formula	space group	method	average DOS within approximately ±0.4 eV of the Fermi level [states/eV per atom]
monoclinic As8 Mo3 Ti1	Pm	MS-B86bl	0.417
monoclinic Cl2 O1 W1	C2/m	rev-vdW-DF2	0.264